First-principles data

Q: What does HSEsol give for GeS<sub>3</sub>Sn<sub>2</sub> (Pnma)?
A: The net moment is 0.00 μB/atom.